Calculated properties

Crystal, Space group, Functional, Result
MgICl, P2₁/m, r2SCAN+rVV10 shifted to the HSE06 gap, "refractive index n at 21° from [100] (λ = 589 nm) 1.91; refractive index (589 nm, 27° from c) 1.91; refractive index n_b at 589 nm 1.95"
C₁₄H₂₀CaO₂, Fdd2, r2SCAN+rVV10 shifted to the HSE06 gap, refractive index n_a at 589 nm 1.67; refractive index n_b at 589 nm 1.75; refractive index n_c at 589 nm 1.73
Bi₂Ti₂O₇, Ima2, r2SCAN shifted to the HSE06 gap, refractive index n_a at 589 nm 2.53; refractive index n_b at 589 nm 2.50; refractive index n_c at 589 nm 2.52
NaNdO₂, I4₁/amd, r2SCAN shifted to the HSE06 gap, RI at 589 nm (polarization ⊥ c) 1.89; refractive index n_c at 589 nm 1.92
PbCdMnF₆, P3̄1c, r2SCAN+U shifted to the HSE06 gap, RI at 589 nm (polarization ⊥ c) 1.64; refractive index n_c at 589 nm 1.62
Sr(BrO₃)₂, Cc, r2SCAN shifted to the HSE06 gap, "refractive index n at 12° from [100] (λ = 589 nm) 1.76; refractive index n_b at 589 nm 1.81; refractive index (589 nm, 42° from c) 1.85"
C₁₀H₁₈O₄Pb, P1̄, r2SCAN shifted to the HSE06 gap+SOC, "refractive index n at 35° from [100] (λ = 589 nm) 1.67; refractive index at 589 nm in a direction 40° from the b axis 1.67; refractive index (589 nm, 40° from c) 1.71"
AgFeF₄, Pmna, r2SCAN+U shifted to the HSE06 gap, refractive index n_a at 589 nm 1.66; refractive index n_b at 589 nm 1.79; refractive index n_c at 589 nm 1.73
C₁₀H₁₀Br₄Cl₂CuN₂, C2/c, r2SCAN+rVV10 shifted to the HSE06 gap, refractive index n_b at 589 nm 1.85; index of refraction at 589 nm almost perpendicular to the ab-plane 1.90; refractive index n at 10° from [100] (λ = 589 nm) 1.99
C10H15LiO2S, P-1, r2SCAN+rVV10 shifted to the HSE06 gap, "refractive index at 589 nm in a direction 27° from the b axis 1.58; refractive index (589 nm, 17° from c) 1.76; 589 nm index of refraction with vibration direction approximately normal to (100) 1.79"
C₁₀H₁₇O₂PS, C2, r2SCAN+rVV10 shifted to the HSE06 gap, "refractive index (589 nm, 25° from c) 1.66; refractive index n_b at 589 nm 1.67; refractive index n at 29° from [100] (λ = 589 nm) 1.77"
YPTeS₃, P1̄, r2SCAN+rVV10 shifted to the HSE06 gap, "refractive index (589 nm, 44° from c) 2.48; refractive index at 589 nm in a direction 34° from the b axis 2.67; refractive index n at 28° from [100] (λ = 589 nm) 2.87"